amorphous Si40O40N18C10H14 cell representing SiOCN with 11 at.% H, reaction Si-C + HF → Si-F + H-C of one molecule with one Si-C bond, at one 1.98 Å bond picked for a low product, with the attacked Si bonded to 3 O and 1 C, and the leaving C to 2 H and 2 Si at angles of 101°, 102° and 140° to the bond, at the transition state by r2SCAN+rVV10 (remark: the glass is a bond-switching model) => Bader charge of the attacked Si 3.09 e, Bader charge of the leaving C -1.38 e, Bader charge of the molecule's F -0.80 e, Bader charge of the transferred H 0.60 e
(010) 180° domain wall in orthorhombic Pca21 ZrO2, with the tetragonal pattern reversed and the polar layers in register, which is locally Pbca, at -1% biaxial strain across the polar axis by DFT-r2SCAN (remark: not checked against measurements) => wall energy -31.9 mJ/m², barrier for the whole wall to move one step (with oxygen crossing the cation plane) 177.0 mJ/m², change in polarization across the wall (with oxygen crossing the cation plane) 133.3 μC/cm²
tetragonal lead titanate, Nb-on-Ti substitution by DFT-HSE06 => distance from the Nb atom to its nearest neighbour, O (charge +1) 1.78 Å, displacement of the Nb atom from the lattice site (charge +1) 0.09 Å, distance from the Nb atom to its nearest neighbour, O (charge 0) 1.79 Å, displacement of the Nb atom from the lattice site (charge 0) 0.09 Å
the reaction SiH3Br* → SiH2Br* + H* on Si-terminated NbSi2(10-12) by rev-vdW-DF2 (remark: not checked against measurements) => reaction energy (each species adsorbed separately) -0.54 eV
free pair of neutral bismuth atoms, lowest electronic state found, relative to the separate atoms by scalar-relativistic MP2 (remark: not checked against measurements; lacks spin-orbit coupling, which matters here) => interaction energy (2 Å apart) 4.506 eV, interaction energy (2.2 Å apart) -0.098 eV, interaction energy (2.4 Å apart) -2.006 eV, interaction energy (2.6 Å apart) -1.528 eV
an extra K atom in amorphous MgAl2O4, charge +1, mean over cells by r2SCAN+rVV10 on r2SCAN geometries (remark: not checked against measurements; a learned potential made the glass; a lower path may be missing) => barrier to migrate 10 Å from its lowest site 3.66 eV
gaseous GeMe3(Me-amd), name: (N,N'-dimethylacetamidinato)trimethylgermane by ωB97M-V without VV10//ωB97X-D3(BJ) => dipole moment 1.82 D
aluminum (Al) (Fm-3m), freestanding 1.15-nm-thick (111)-oriented thin film, 5 atomic layers, with 7.3 H atoms/nm² adsorbed in an ordered layer on the top face, 300 K, current along [1-21] by RPBE on rescaled r2SCAN geometries (remark: not checked against measurements) => ballistic conductance per width 15.5 G₀/nm, ballistic conductance per cross-sectional area 1.03 ×10¹⁵ S/m², ratio to the bulk's ballistic conductance per area 0.692, ratio to the bulk's conductivity (at the same constant relaxation time) 0.444, ratio to the clean film's ballistic conductance (along the same crystal direction) 0.746